Calculated properties

Fe6CoPdNi2 in P4mm was studied in PBEsol, where its lattice parameter a equals 2.640 Å, its unit-cell edge length c equals 16.42 Å, its volumetric mass density equals 8.967 g/cm³ and its average nearest-neighbour interatomic distance equals 2.462 Å.
Cd3Nb2As4 in P-43m was studied in PBEsol, where its electronic DOS in a window of about ±0.2 eV centered on the Fermi energy equals 0.703 states/eV per atom.
2H beta-gallium selenide (biaxially strained by +2.4% in the (0001) plane) was studied in HSE06@PBE, where its calculated energy gap equals 1.00 eV. In experiments on unstrained GaSe (hexagonal, P63/mmc), the band gap is 2.09 eV.
HgCdS2 in Cm ([100] axis strained by +1%, remaining dimensions unchanged) was studied in GLLB-SC, where its hole effective mass mh* harmonically averaged over directions equals 0.258 m₀.
CsB2C6 in Amm2 was studied in PW91 (remark: doubtful: it includes the strain energy of another functional's geometry), where its enthalpy of formation equals -0.11 eV/atom.
Within r2SCAN+rVV10, ZnSnN2 (zinc tin nitride) in R3m (biaxially strained by +1% in the (0001) plane) is found to have a volume of 13.7 A^3/atom.
ZnHgPb6Se8 in P2/m (biaxially strained by +1.2% in the (001) plane) was studied in PBE, where its calculated energy gap equals 0.80 eV.
Within PBEsol, CrPtO2 in C2/m ([001] axis strained by +3.6%, remaining dimensions unchanged) is found to have an electronic DOS in a window of about ±0.4 eV centered on the Fermi energy of 0.247 states/eV per atom, a maximum atom-resolved spin moment of 2.557 μ_B, a strain energy Es of 24.40 meV/atom and a uniaxial stress (tension positive) of 19.61 GPa.